* hexagonal MnBa3N3 (space group P6_3/m, no. 176), (0001)-oriented surface, 5.4 Å film: DFT (PBEsol) total magnetic moment per atom 0.1 μB per atom